reactant complex (RC) for the ligand-exchange reaction PtF6 + SiH2Cl2 → PtClF5 + SiH2ClF in the gas phase, triplet / PBE0-D3(BJ)//ωB97X-D3(BJ) (remark: not checked against measurements; strong spin-orbit coupling is left out) / enthalpy change from the free reactants at 298 K: -82.5 kJ mol⁻¹